First-principles data

When O vacancy in the vicinity of the a-SiO$_2$/a-Al$_2$O$_3$ interface (0.5 Å into the amorphous SiO2 from interface 1) is calculated with TASK (remark: one site in one model; a lower state of another sort isn't counted; the same calculation in HSE06 missed its lab check), the ε(+2/0) − E$_{VBM}$, a-Al$_2$O$_3$ is 1.30 eV.